Calculations on Au2CuSn in P4/mmm with DFT-PBEsol yield a product of resistivity and electron mean free path, averaged over directions of 9.297 10⁻¹⁶ Ω m², an ab-plane ρ × λ of 9.475 10⁻¹⁶ Ω m², a ρ × λ parallel to the c axis of 8.960 10⁻¹⁶ Ω m², a ν_VRH of 0.432, a longitudinal sound speed in the polycrystalline material of 3.315 km/s and a S-wave velocity of the polycrystalline material of 1.143 km/s. Calculations on RhCu2Ga in P4/mmm with DFT-PBEsol yield a product of resistivity and electron mean free path, averaged over directions of 15.47 10⁻¹⁶ Ω m², an ab-plane ρ × λ of 12.54 10⁻¹⁶ Ω m², a ρ × λ parallel to the c axis of 28.99 10⁻¹⁶ Ω m², a ν_VRH of 0.316, a longitudinal sound speed in the polycrystalline material of 5.423 km/s and a S-wave velocity of the polycrystalline material of 2.811 km/s. With DFT-PBEsol, we obtain for Zr2TiNi in P4mm a product of resistivity and electron mean free path, averaged over directions of 12.10 10⁻¹⁶ Ω m², an ab-plane ρ × λ of 11.14 10⁻¹⁶ Ω m², a ρ × λ parallel to the c axis of 14.62 10⁻¹⁶ Ω m², a ν_VRH of 0.347, a longitudinal sound speed in the polycrystalline material of 5.125 km/s and a S-wave velocity of the polycrystalline material of 2.481 km/s. Calculations on SrNi2Si in R-3m with DFT-PBEsol yield a product of resistivity and electron mean free path, averaged over directions of 9.977 10⁻¹⁶ Ω m², an ab-plane ρ × λ of 6.980 10⁻¹⁶ Ω m², a ρ × λ parallel to the c axis of 70.68 10⁻¹⁶ Ω m², a ν_VRH of 0.306, a longitudinal sound speed in the polycrystalline material of 5.003 km/s and a S-wave velocity of the polycrystalline material of 2.645 km/s. With DFT (r2SCAN), we obtain for Ni2CuGa in I-4m2 (on the lattice of Ni2CuAl) a product of resistivity and electron mean free path, averaged over directions of 8.479 10⁻¹⁶ Ω m², an ab-plane ρ × λ of 10.68 10⁻¹⁶ Ω m² and a ρ × λ parallel to the c axis of 6.004 10⁻¹⁶ Ω m². Calculations on In2PtAg in P4/mmm with DFT-PBEsol yield a product of resistivity and electron mean free path, averaged over directions of 12.00 10⁻¹⁶ Ω m², an ab-plane ρ × λ of 12.60 10⁻¹⁶ Ω m², a ρ × λ parallel to the c axis of 10.96 10⁻¹⁶ Ω m² and a ν_VRH of 0.433. Calculations on MgAgSn2 in P4/mmm with DFT-PBEsol yield a product of resistivity and electron mean free path, averaged over directions of 9.088 10⁻¹⁶ Ω m², an ab-plane ρ × λ of 8.563 10⁻¹⁶ Ω m², a ρ × λ parallel to the c axis of 10.36 10⁻¹⁶ Ω m², a ν_VRH of 0.405, a longitudinal sound speed in the polycrystalline material of 3.359 km/s and a S-wave velocity of the polycrystalline material of 1.341 km/s. With DFT (r2SCAN), we obtain for BaSrZn2SiAl in P3m1 a product of resistivity and electron mean free path, averaged over directions of 23.05 10⁻¹⁶ Ω m² and an ab-plane ρ × λ of 15.79 10⁻¹⁶ Ω m².